First-principles data

* LiBi3Te2 (space group R-3m): r²SCAN+rVV10 modulus of rigidity 19 GPa, elastic modulus 47 GPa
* CaScB3O7 (space group No. 4): r2SCAN meta-GGA modulus of rigidity 125 GPa, elastic modulus 313 GPa
* Fe3Ru3Al4Si6 (space group No. 118): r2SCAN meta-GGA modulus of rigidity 124 GPa, elastic modulus 307 GPa
* Mg2HfN2 (space group P-3m1): r²SCAN+rVV10 modulus of rigidity 71 GPa, elastic modulus 180 GPa
* FeCo3Si8 (space group No. 221): r2SCAN meta-GGA modulus of rigidity 69 GPa, elastic modulus 185 GPa
* TaTcSi (space group No. 46): r2SCAN meta-GGA modulus of rigidity 118 GPa, elastic modulus 307 GPa
* RuTeSe (space group No. 198): r²SCAN+rVV10 modulus of rigidity 93 GPa, elastic modulus 227 GPa
* LaGd4Y3O8Te2F4 (space group No. 99): r2SCAN meta-GGA modulus of rigidity 48 GPa, elastic modulus 124 GPa
* K3CuO (space group No. 221): r2SCAN meta-GGA modulus of rigidity 12 GPa, elastic modulus 30 GPa
* K5Ba2Te3 (space group No. 160): r²SCAN+rVV10 modulus of rigidity 3 GPa, elastic modulus 7 GPa
* Sc4HfP5 (space group No. 194): r2SCAN meta-GGA modulus of rigidity 73 GPa, elastic modulus 179 GPa
* Ho5YN4 (space group No. 164): r2SCAN meta-GGA modulus of rigidity 54 GPa, elastic modulus 138 GPa